titanium disilicide (TiSi2) (space group Fddd), Al incorporated on the Si sublattice (Al_Si)
functional: r2SCAN meta-GGA
Bader charge on Al: 0.99 e
Al site moment, m(Al): 0.0 μB
Ω_rel: 3.8 Å³
minimum Al-Si distance: 2.55 Å
minimum Al-Ti distance: 2.61 Å

amorphous Si4O5N2 with one added Al atom, q = +1, average of the lowest-energy sites of the cells
functional: r2SCAN meta-GGA
remark: a learned potential made the glass
Bader charge of Al: 2.57 e
total spin magnetic moment: 0 μB

amorphous Ta2N with one added Al atom, relaxed from the largest voids, site-averaged
functional: r2SCAN meta-GGA
remark: a learned potential made the glass
Bader partial charge of aluminum at the transition state of the lowest-activation-energy hop: 1.67 e
V_Bader(Al) at the lowest-barrier saddle point: 7.7 Å³
Al magmom at the transition state of the easiest hop: 0.0 μB
d_min(Al–X), X = any atom, at the lowest-energy-barrier saddle point: 2.00 Å

a-Al2O3 (7.2 OH/nm²), surface Al atom (bonded to 4 O; 3.0 Å below the surface's top heavy atom; one of 4 alike)
functional: r2SCAN on r2SCAN+rVV10 geometries
remark: one small patch, and a learned potential made the glass; the surface is metastable, as it has a lower form
Al Bader charge (ground state): 2.47 e
final-state Bader charge of Al, including the core-hole charge: 2.95 e
full span of initial-state Al 2p3/2 XPS shifts within the set of like atoms (highest − lowest): 0.64 eV

osmium (Os) (space group P6_3/mmc), Al diffusion by exchange with a vacancy, occupying the Os lattice site, associated with a missing Os atom
functional: r2SCAN meta-GGA
Bader charge on Al at the saddle point: 2.24 e
m_Al at the TS: 0.0 μB
defect relaxation volume in the saddle-point configuration: -1.5 Å³
shortest Al–Os separation in the transition-state geometry: 2.46 Å

Al_Zr in a-Zr41Si11N48, mean across local environments, one per site
functional: r2SCAN meta-GGA
remark: a learned potential made the glass
Bader charge of Al: 2.46 e
VB(Al): 4.2 Å³
magnetic moment of the aluminum atom, m(Al): 0.0 μB
dNN of Al: 1.89 Å

clean (111) surface of aluminum, surface Al atom (bonded to 8 Al, and to F of the adsorbate; 0.2 Å above the adsorbate-free surface's top heavy atom; one of 2 alike) beside the adsorbed product of the step MoF6 → MoF5* + F*, coverage 0.91 × 10¹⁴ cm⁻²
functional: r2SCAN on r2SCAN+rVV10 geometries
remark: the product may have lower forms
Al Bader charge (ground state): 0.70 e
final-state Bader charge of Al, including the core-hole charge: -0.62 e
full span of initial-state Al 2p3/2 XPS shifts within the set of like atoms (highest − lowest): 0.19 eV

AlN(10-10) with one NH2 adsorbed at each top-layer Al site and one H at each top-layer N site, Al atom (in C2H6Al; bonded to 2 C, and to 2 N of the surface) of the adsorbed product of the step N-H* + AlMe3 → N-AlMe2* + CH4, coverage 1.08 × 10¹⁴ cm⁻²
functional: r2SCAN on r2SCAN+rVV10 geometries
remark: the product may have lower forms
Al Bader charge (ground state): 2.34 e
final-state Bader charge of Al, including the core-hole charge: 2.46 e
adsorbate Bader electron gain in the core-hole state (overstates charge transfer): 0.38

Al adatom on suspended graphene with a double vacancy in which 4 of the edge carbons are substituted by N, at the site where it adsorbs
functional: r2SCAN+rVV10
Bader charge of Al: 2.47 e
Hirshfeld magnetic moment of Al: 0.00 μB
total spin magnetic moment: 0 μB
shortest Al-N distance: 1.88 Å

molybdenum mononitride (MoN) (space group Pnma), Al incorporated on the N sublattice (Al_N)
functional: r2SCAN meta-GGA
Bader charge on Al: 1.57 e
Al site moment, m(Al): 0.0 μB
Ω_rel: 11.6 Å³
minimum Al-Mo distance: 2.32 Å
minimum Al-N distance: 2.85 Å

pristine NiAl(110), surface Al atom (bonded to 6 Ni and 2 Al, and to N of the adsorbate; 0.2 Å above the adsorbate-free surface's top heavy atom; one of 2 alike) beside reacted SiH(NMe2)3 (split into C6H18N3Si (on Al and Ni) and H (on Ni)), coverage 1.08 × 10¹⁴ cm⁻²
functional: r2SCAN on r2SCAN+rVV10 geometries
remark: other products may be lower
Al Bader charge (ground state): 1.75 e
final-state Bader charge of Al, including the core-hole charge: 0.38 e

a-InGaZnO4 (6.9 OH/nm²), Al atom (in C3H8AlO2; bonded to 2 O, and to 2 O of the surface) of the adsorbed product of the step O-AlMe(OiPr)* + H2O → O-Al(OH)(OiPr)* + CH4 (earlier: AlMe2(OiPr) monomer binds at O-H and loses Me as CH4), coverage 0.86 × 10¹⁴ cm⁻²
functional: r2SCAN on r2SCAN+rVV10 geometries
remark: one small patch, and a learned potential made the glass; the surface is metastable, as it has a lower form; the product may have lower forms
Al Bader charge (ground state): 2.47 e
final-state Bader charge of Al, including the core-hole charge: 2.93 e
adsorbate Bader electron gain in the core-hole state (overstates charge transfer): 0.33

C (space group Fd-3m), Al on C's site at the coherent twin boundary on (111), charge -1
functional: r2SCAN meta-GGA
Q_Bader(Al), site nearest the fault plane: 2.42 e
shortest interatomic distance from Al at the site adjacent to the fault plane (closest site): 1.772 Å
aluminum Bader net charge away from the fault (bulk-like site): 2.42 e
nearest-neighbor distance of Al far from the fault: 1.77 Å

an extra Al atom in amorphous Ru50Ti50, relaxed from the largest voids, mean over sites
functional: r2SCAN meta-GGA
remark: a learned potential made the glass
net atomic charge of Al at its resting site from Bader analysis: 1.41 e
Bader volume of Al at rest: 8.6 Å³
Al magnetic moment at the energy minimum: 0.0 μB
nearest-neighbor distance of Al in the relaxed structure: 2.52 Å

amorphous AlN with one added Al atom, +3 charge state, average over supercells
functional: r2SCAN meta-GGA
remark: a learned potential made the glass
Q_Bader(Al) at the initial minimum of the migration path: 2.49 e
total magnetisation at the starting point of the migration path: 0 μB
NN distance of Al (initial state, IS, of the migration path): 1.85 Å
glass strain energy at the initial minimum of the migration path: 6.88 eV

platinum (Pt) (space group Fm-3m), Al substituting for Pt at the (111) coherent twin boundary
functional: r2SCAN meta-GGA
Q_Bader(Al), site nearest the fault plane: 2.27 e
shortest interatomic distance from Al at the site adjacent to the fault plane (closest site): 2.743 Å
aluminum Bader net charge away from the fault (bulk-like site): 2.29 e
nearest-neighbor distance of Al far from the fault: 2.73 Å
V_rel (far from the fault): -2.0 Å³